Simulation summary

SiH3 adsorbed on Si-terminated MnP-type RhSi(011) (axes b < a < c) precovered with 10.1 F per nm², 1.58 nm² cell
functional: rev-vdW-DF2
remark: the surface itself rearranges; the layer rearranges into a lower form than its reference; the layer has a lower arrangement that the search missed; may include a further rebuilding of the surface
shortest bond from adsorbate Si to surface Rh: 2.35 Å
shortest bond from adsorbate H to surface Rh: 1.74 Å
longest Si-H bond length within the adsorbate: 1.67 Å